Calculated properties

With harmonic transition-state theory on RPBE//rev-vdW-DF2, we obtain for CH2OH* → HCHO* + H* on Al/Cu-terminated η2-CuAl(001) (axes b < c < a) a log10 of the forward rate coefficient in s⁻¹ at 200 °C of 7.2, a log10 of the forward rate coefficient in s⁻¹ at 300 °C of 8.2, a log10 of the forward rate coefficient in s⁻¹ at 400 °C of 9.0 and a log10 kb (s⁻¹ per site, unit coverages) at 300 °C of 3.4.
With r2SCAN meta-GGA, we obtain for a Ga atom (bonded to 4 O at 1.77 to 1.87 Å) in amorphous In-Ga-Zn oxide (In:Ga:Zn = 2:3:1) (defect-free, quenched sample 7) (remark: such values missed their lab check; a learned potential made the glass) a ⁷¹Ga NMR quadrupolar coupling parameter C_Q of 20.6 MHz and a η (EFG) of 0.40.
Calculations on an N atom (bonded to 2 N) of intact adsorbed benzotriazole on Ge(100)-p(2×2) (clean, buckled dimers) (surface coverage 0.78 nm⁻²) with HSE06 ΔSCF on r2SCAN+rVV10 geometries (remark: not checked against measurements; less sure, as electrons probably drifted into a level that the hole pulls down) yield a core-level N 1s binding-energy shift (relative to N bonded to 2 N in gaseous benzotriazole) of -0.91 eV.
Calculations on a Ga atom (bonded to 4 O; 3.55 Å from the defect) (the lower in shift of 2 such) at interstitial H (charge +1; as a hydroxyl; nearest metals Zn at 2.4 Å, In at 2.5 Å, Zn at 2.6 Å, Ga at 2.8 Å and Zn at 3.5 Å) in amorphous indium gallium zinc oxide with an atomic ratio of In:Ga:Zn = 1:3:2 with r2SCAN meta-GGA (remark: not checked against measurements; a learned potential made the glass; without the cell's charged background, about 0.2 eV higher per unit of positive charge; with the core hole its sign may differ) yield a Ga 1s binding energy shift in the initial-state approximation, relative to the Ga mean in the pristine film of -0.13 eV and a defect-induced initial-state shift in the Ga 1s binding energy of the same atom of 0.11 eV.
Calculations on defect complex of C_O and H near the interface of amorphous SiO2 on amorphous InGaZnO4 (depth in a-InGaZnO4 = 1.7 Å, relative to interface 1) with HISS (remark: one site in one model; a metastable level in HSE06; includes a wider rearrangement of the stack; the same calculation in HSE06 missed its lab check) yield an ε(+2/+1) − E_VBM, a-InGaZnO4 of 2.70 eV.
Calculations on gaseous Me2CO (name: acetone) with binary-encounter-Bethe (BEB) theory on G0W0 levels//ωB97X-D3(BJ) (remark: this method missed its lab check) yield a σ_max (total electron-impact ionization) of 9.38 Å².
With PBEsol on HSE06 geometries, we obtain for cobalt incorporated on the tin sublattice (CoSn) in rutile SnO2 [P42/mnm, #136] (charge 0, spin 1/2, about D2h symmetry, nucleus: Sn with 6 O at 2.06 to 2.07 Å, 5.74 Å from the atom with the most spin, mean of 8 alike) a spin density integrated over the atom's Voronoi cell of 0.000 electrons.
With HSE06 hybrid DFT, we obtain for an O vacancy near the interface of HfSiO4 on Si(001) (1.2 Å into the amorphous HfSiO4 from interface 2, the lower (001) face of Si against HfSiO4, at a site bonded to 1 Hf + 1 Si) (remark: one site in one model; one charge is only metastable; not converged with the cell's size; a lower structure may be missing; this method missed its lab check) a (+2/0) charge transition level above the Si VBM of -0.15 eV, a depth of the (+2/0) transition level below the Si conduction band edge of 1.27 eV, an ε(+2/0) − E_VBM, a-HfSiO4 of 3.16 eV and a trap depth below the conduction band of amorphous HfSiO4, +2/0 transition of 2.74 eV.